orthorhombic Ag<sub>2</sub>GeHgS<sub>2</sub>Te<sub>2</sub> (Aem2) by r2SCAN meta-GGA => D<sub>calc</sub> 6.090 g/cm³, average nearest-neighbor distance ⟨d<sub>NN</sub>⟩ 2.477 Å, a-axis length 8.637 Å, b lattice parameter 8.802 Å, c-axis lattice parameter 11.60 Å
RuGaCl6 (R-3), -1.5% biaxial strain in the (0001) plane by PBEsol+DMFT => max. long-lived d moment (PM state) 0.893 μB, largest instantaneous d-shell magnetic moment 1.459 μB